DFT results

When barium cadmium cobalt oxide (Ba₃CdCo₂O₆) (C2) (bands: r2scan, kelvin: 600) is calculated with r2SCAN+DMFT on the frontier bands at 600 K, the z component of the instantaneous local moment in frontier-band DMFT is 2.98 μB.